Simulation summary

When Ca2PtCu (P2_1/m) is calculated with r2SCAN, the bare plasma frequency ω_pl is 3.84 eV, the root-mean-square Fermi velocity is 6.22 ×10⁵ m/s, the electrical resistivity times electron MFP is 22.3 ×10⁻¹⁶ Ω m², the lowest plasma frequency ω_p is 2.90 eV, the largest principal plasma frequency is 4.60 eV and the product of resistivity and electron mean free path along the most favourable axis is 15.7 ×10⁻¹⁶ Ω m².
We ran r2SCAN on Hf3SiN (Cmcm) and found that its bare plasma frequency ω_pl is 3.50 eV, its root-mean-square Fermi velocity is 4.24 ×10⁵ m/s, its electrical resistivity times electron MFP is 18.4 ×10⁻¹⁶ Ω m², its lowest plasma frequency ω_p is 2.45 eV, its largest principal plasma frequency is 4.59 eV and its product of resistivity and electron mean free path along the most favourable axis is 11.2 ×10⁻¹⁶ Ω m².
When Ti5Ru4Ga (P4/mmm) is calculated with r2SCAN, the bare plasma frequency ω_pl is 2.84 eV, the root-mean-square Fermi velocity is 3.30 ×10⁵ m/s, the electrical resistivity times electron MFP is 21.9 ×10⁻¹⁶ Ω m², the lowest plasma frequency ω_p is 1.96 eV, the largest principal plasma frequency is 3.19 eV and the product of resistivity and electron mean free path along the most favourable axis is 17.6 ×10⁻¹⁶ Ω m².
We ran r2SCAN on Hf2Ti4Ge3C3 (C2/c) and found that its bare plasma frequency ω_pl is 3.50 eV, its root-mean-square Fermi velocity is 4.14 ×10⁵ m/s, its electrical resistivity times electron MFP is 18.4 ×10⁻¹⁶ Ω m², its lowest plasma frequency ω_p is 2.72 eV, its largest principal plasma frequency is 3.85 eV and its product of resistivity and electron mean free path along the most favourable axis is 15.9 ×10⁻¹⁶ Ω m².
We ran r2SCAN on YMgPt2 (P4/mmm) and found that its bare plasma frequency ω_pl is 6.24 eV, its root-mean-square Fermi velocity is 9.46 ×10⁵ m/s, its electrical resistivity times electron MFP is 12.4 ×10⁻¹⁶ Ω m², its lowest plasma frequency ω_p is 5.99 eV, its largest principal plasma frequency is 6.70 eV and its product of resistivity and electron mean free path along the most favourable axis is 10.4 ×10⁻¹⁶ Ω m².
We ran r2SCAN+rVV10 on La6As2TeS3 (C2/m) and found that its bare plasma frequency ω_pl is 3.22 eV, its root-mean-square Fermi velocity is 5.13 ×10⁵ m/s, its electrical resistivity times electron MFP is 25.6 ×10⁻¹⁶ Ω m², its lowest plasma frequency ω_p is 2.94 eV, its largest principal plasma frequency is 3.36 eV and its product of resistivity and electron mean free path along the most favourable axis is 23.9 ×10⁻¹⁶ Ω m².
We ran r2SCAN+rVV10 on Pd2RhSe6 (C2/m) and found that its bare plasma frequency ω_pl is 2.58 eV, its root-mean-square Fermi velocity is 4.65 ×10⁵ m/s, its electrical resistivity times electron MFP is 37.9 ×10⁻¹⁶ Ω m², its lowest plasma frequency ω_p is 1.25 eV, its largest principal plasma frequency is 3.28 eV and its product of resistivity and electron mean free path along the most favourable axis is 24.2 ×10⁻¹⁶ Ω m².
We ran r2SCAN on CaMgZnGa2 (I-4m2) and found that its bare plasma frequency ω_pl is 5.48 eV, its root-mean-square Fermi velocity is 7.26 ×10⁵ m/s, its electrical resistivity times electron MFP is 13.0 ×10⁻¹⁶ Ω m², its lowest plasma frequency ω_p is 5.44 eV, its largest principal plasma frequency is 5.50 eV and its product of resistivity and electron mean free path along the most favourable axis is 12.4 ×10⁻¹⁶ Ω m².
We ran r2SCAN on CrAuAl2 (P4/mmm) and found that its bare plasma frequency ω_pl is 4.66 eV, its root-mean-square Fermi velocity is 6.11 ×10⁵ m/s, its electrical resistivity times electron MFP is 14.9 ×10⁻¹⁶ Ω m², its lowest plasma frequency ω_p is 3.63 eV, its largest principal plasma frequency is 6.23 eV and its product of resistivity and electron mean free path along the most favourable axis is 8.57 ×10⁻¹⁶ Ω m².
We ran r2SCAN on MnPt12Zn3 (P4/mmm) and found that its bare plasma frequency ω_pl is 5.12 eV, its root-mean-square Fermi velocity is 4.32 ×10⁵ m/s, its electrical resistivity times electron MFP is 8.98 ×10⁻¹⁶ Ω m², its lowest plasma frequency ω_p is 4.54 eV, its largest principal plasma frequency is 5.38 eV and its product of resistivity and electron mean free path along the most favourable axis is 8.14 ×10⁻¹⁶ Ω m².
We ran r2SCAN on AgZn2MnSe4 (I-42m) and found that its bare plasma frequency ω_pl is 2.23 eV, its root-mean-square Fermi velocity is 3.74 ×10⁵ m/s, its electrical resistivity times electron MFP is 39.9 ×10⁻¹⁶ Ω m², its lowest plasma frequency ω_p is 1.78 eV, its largest principal plasma frequency is 2.43 eV and its product of resistivity and electron mean free path along the most favourable axis is 34.0 ×10⁻¹⁶ Ω m².
We ran r2SCAN on YRuSn2 (Cmcm) and found that its bare plasma frequency ω_pl is 3.44 eV, its root-mean-square Fermi velocity is 5.11 ×10⁵ m/s, its electrical resistivity times electron MFP is 22.5 ×10⁻¹⁶ Ω m², its lowest plasma frequency ω_p is 2.38 eV, its largest principal plasma frequency is 4.59 eV and its product of resistivity and electron mean free path along the most favourable axis is 13.5 ×10⁻¹⁶ Ω m².
We ran r2SCAN on LaRhZnSi2 (I-4m2) and found that its bare plasma frequency ω_pl is 4.04 eV, its root-mean-square Fermi velocity is 5.06 ×10⁵ m/s, its electrical resistivity times electron MFP is 15.9 ×10⁻¹⁶ Ω m², its lowest plasma frequency ω_p is 3.74 eV, its largest principal plasma frequency is 4.58 eV and its product of resistivity and electron mean free path along the most favourable axis is 12.2 ×10⁻¹⁶ Ω m².
When YHfSn (P4/nmm) is calculated with r2SCAN, the bare plasma frequency ω_pl is 2.66 eV, the root-mean-square Fermi velocity is 3.52 ×10⁵ m/s, the electrical resistivity times electron MFP is 25.8 ×10⁻¹⁶ Ω m², the lowest plasma frequency ω_p is 1.55 eV, the largest principal plasma frequency is 3.06 eV and the product of resistivity and electron mean free path along the most favourable axis is 19.6 ×10⁻¹⁶ Ω m².
When Ag2Ga4Al3 (C2/m) is calculated with r2SCAN, the bare plasma frequency ω_pl is 6.58 eV, the root-mean-square Fermi velocity is 9.99 ×10⁵ m/s, the electrical resistivity times electron MFP is 12.2 ×10⁻¹⁶ Ω m², the lowest plasma frequency ω_p is 5.28 eV, the largest principal plasma frequency is 7.35 eV and the product of resistivity and electron mean free path along the most favourable axis is 10.6 ×10⁻¹⁶ Ω m².
We ran r2SCAN on La2Ni2Al3 (C2/m) and found that its bare plasma frequency ω_pl is 3.57 eV, its root-mean-square Fermi velocity is 3.72 ×10⁵ m/s, its electrical resistivity times electron MFP is 15.4 ×10⁻¹⁶ Ω m², its lowest plasma frequency ω_p is 2.92 eV, its largest principal plasma frequency is 4.04 eV and its product of resistivity and electron mean free path along the most favourable axis is 13.3 ×10⁻¹⁶ Ω m².
We ran r2SCAN+rVV10 on Hg2SnI2 (Cmmm) and found that its bare plasma frequency ω_pl is 1.67 eV, its root-mean-square Fermi velocity is 7.11 ×10⁵ m/s, its electrical resistivity times electron MFP is 146 ×10⁻¹⁶ Ω m², its lowest plasma frequency ω_p is 0.59 eV, its largest principal plasma frequency is 2.76 eV and its product of resistivity and electron mean free path along the most favourable axis is 58.3 ×10⁻¹⁶ Ω m².
We ran r2SCAN on Ti2PdPtCu2In2 (P-4m2) and found that its bare plasma frequency ω_pl is 2.82 eV, its root-mean-square Fermi velocity is 3.19 ×10⁵ m/s, its electrical resistivity times electron MFP is 21.4 ×10⁻¹⁶ Ω m², its lowest plasma frequency ω_p is 2.72 eV, its largest principal plasma frequency is 2.88 eV and its product of resistivity and electron mean free path along the most favourable axis is 20.2 ×10⁻¹⁶ Ω m².
When AgZn4Al2 (R-3m) is calculated with r2SCAN, the bare plasma frequency ω_pl is 8.47 eV, the root-mean-square Fermi velocity is 12.2 ×10⁵ m/s, the electrical resistivity times electron MFP is 8.83 ×10⁻¹⁶ Ω m², the lowest plasma frequency ω_p is 8.11 eV, the largest principal plasma frequency is 9.16 eV and the product of resistivity and electron mean free path along the most favourable axis is 8.72 ×10⁻¹⁶ Ω m².
We ran r2SCAN on Sc3CoIr2 (Cmmm) and found that its bare plasma frequency ω_pl is 3.43 eV, its root-mean-square Fermi velocity is 5.91 ×10⁵ m/s, its electrical resistivity times electron MFP is 26.0 ×10⁻¹⁶ Ω m², its lowest plasma frequency ω_p is 3.26 eV, its largest principal plasma frequency is 3.54 eV and its product of resistivity and electron mean free path along the most favourable axis is 23.1 ×10⁻¹⁶ Ω m².
We ran r2SCAN on Ni2AsTe (P-6m2) and found that its bare plasma frequency ω_pl is 5.70 eV, its root-mean-square Fermi velocity is 5.72 ×10⁵ m/s, its electrical resistivity times electron MFP is 9.24 ×10⁻¹⁶ Ω m², its lowest plasma frequency ω_p is 5.63 eV, its largest principal plasma frequency is 5.82 eV and its product of resistivity and electron mean free path along the most favourable axis is 8.72 ×10⁻¹⁶ Ω m².
When Hf3Cu4Si4 (Immm) is calculated with r2SCAN, the bare plasma frequency ω_pl is 3.67 eV, the root-mean-square Fermi velocity is 4.35 ×10⁵ m/s, the electrical resistivity times electron MFP is 17.6 ×10⁻¹⁶ Ω m², the lowest plasma frequency ω_p is 3.32 eV, the largest principal plasma frequency is 4.20 eV and the product of resistivity and electron mean free path along the most favourable axis is 13.4 ×10⁻¹⁶ Ω m².
We ran r2SCAN on YbIrSi (Pnma) and found that its bare plasma frequency ω_pl is 1.29 eV, its root-mean-square Fermi velocity is 0.75 ×10⁵ m/s, its electrical resistivity times electron MFP is 29.6 ×10⁻¹⁶ Ω m², its lowest plasma frequency ω_p is 1.01 eV, its largest principal plasma frequency is 1.68 eV and its product of resistivity and electron mean free path along the most favourable axis is 19.9 ×10⁻¹⁶ Ω m².
When Ru5Ga4Ge (P4/mmm) is calculated with r2SCAN, the bare plasma frequency ω_pl is 6.50 eV, the root-mean-square Fermi velocity is 5.29 ×10⁵ m/s, the electrical resistivity times electron MFP is 7.59 ×10⁻¹⁶ Ω m², the lowest plasma frequency ω_p is 6.08 eV, the largest principal plasma frequency is 6.70 eV and the product of resistivity and electron mean free path along the most favourable axis is 6.91 ×10⁻¹⁶ Ω m².
When Pd2Zn (I4/mmm) is calculated with r2SCAN, the bare plasma frequency ω_pl is 6.77 eV, the root-mean-square Fermi velocity is 9.18 ×10⁵ m/s, the electrical resistivity times electron MFP is 10.0 ×10⁻¹⁶ Ω m², the lowest plasma frequency ω_p is 6.76 eV, the largest principal plasma frequency is 6.79 eV and the product of resistivity and electron mean free path along the most favourable axis is 9.83 ×10⁻¹⁶ Ω m².
We ran r2SCAN on SrMg6In2 (P4/mmm) and found that its bare plasma frequency ω_pl is 5.44 eV, its root-mean-square Fermi velocity is 8.74 ×10⁵ m/s, its electrical resistivity times electron MFP is 15.1 ×10⁻¹⁶ Ω m², its lowest plasma frequency ω_p is 5.29 eV, its largest principal plasma frequency is 5.72 eV and its product of resistivity and electron mean free path along the most favourable axis is 13.8 ×10⁻¹⁶ Ω m².
We ran r2SCAN on WRh6Pt2 (C2/m) and found that its bare plasma frequency ω_pl is 4.35 eV, its root-mean-square Fermi velocity is 3.28 ×10⁵ m/s, its electrical resistivity times electron MFP is 9.54 ×10⁻¹⁶ Ω m², its lowest plasma frequency ω_p is 4.23 eV, its largest principal plasma frequency is 4.52 eV and its product of resistivity and electron mean free path along the most favourable axis is 8.98 ×10⁻¹⁶ Ω m².
We ran r2SCAN on MgHfZn3 (Cmcm) and found that its bare plasma frequency ω_pl is 4.02 eV, its root-mean-square Fermi velocity is 4.77 ×10⁵ m/s, its electrical resistivity times electron MFP is 15.7 ×10⁻¹⁶ Ω m², its lowest plasma frequency ω_p is 2.80 eV, its largest principal plasma frequency is 5.09 eV and its product of resistivity and electron mean free path along the most favourable axis is 10.8 ×10⁻¹⁶ Ω m².
When Sc2Pd5Ge (Pbam) is calculated with r2SCAN, the bare plasma frequency ω_pl is 2.90 eV, the root-mean-square Fermi velocity is 2.99 ×10⁵ m/s, the electrical resistivity times electron MFP is 18.7 ×10⁻¹⁶ Ω m², the lowest plasma frequency ω_p is 2.56 eV, the largest principal plasma frequency is 3.06 eV and the product of resistivity and electron mean free path along the most favourable axis is 16.8 ×10⁻¹⁶ Ω m².
We ran r2SCAN on Cu3Al (Pmmm) and found that its bare plasma frequency ω_pl is 8.55 eV, its root-mean-square Fermi velocity is 11.2 ×10⁵ m/s, its electrical resistivity times electron MFP is 7.70 ×10⁻¹⁶ Ω m², its lowest plasma frequency ω_p is 8.35 eV, its largest principal plasma frequency is 8.92 eV and its product of resistivity and electron mean free path along the most favourable axis is 7.26 ×10⁻¹⁶ Ω m².
When Mg3AgAu (C2/m) is calculated with r2SCAN, the bare plasma frequency ω_pl is 7.10 eV, the root-mean-square Fermi velocity is 11.5 ×10⁵ m/s, the electrical resistivity times electron MFP is 11.6 ×10⁻¹⁶ Ω m², the lowest plasma frequency ω_p is 6.91 eV, the largest principal plasma frequency is 7.34 eV and the product of resistivity and electron mean free path along the most favourable axis is 10.9 ×10⁻¹⁶ Ω m².
We ran r2SCAN on Cu3Ag (Pmma) and found that its bare plasma frequency ω_pl is 8.50 eV, its root-mean-square Fermi velocity is 11.4 ×10⁵ m/s, its electrical resistivity times electron MFP is 7.90 ×10⁻¹⁶ Ω m², its lowest plasma frequency ω_p is 8.28 eV, its largest principal plasma frequency is 8.71 eV and its product of resistivity and electron mean free path along the most favourable axis is 7.63 ×10⁻¹⁶ Ω m².